crystal & space group & case & method & remark & result \\
\hline
MgTeO4 & I-4 & - & PBEsol & - & single-crystal elastic constant C33 13.59 GPa; single-crystal elastic constant C44 4.36 GPa; Hill-averaged Poisson ratio 0.261; longitudinal sound speed in the polycrystalline material 2.533 km/s; transverse elastic wave velocity in the polycrystal 1.440 km/s; θD from the mean sound velocity 170.0 K \\
F6SrV & R-3m & - & r2SCAN & without LO-TO splitting & highest-frequency Γ mode without LO–TO splitting 641 cm⁻¹ \\
La4RuIrAg2 & Pm & - & AM05 & - & calculated energy band gap 0.00 eV \\
Hf2S3Se5Zr2 & P3m1 & -1.5% biaxial strain in the (0001) plane & HISS & - & calculated energy band gap 1.02 eV \\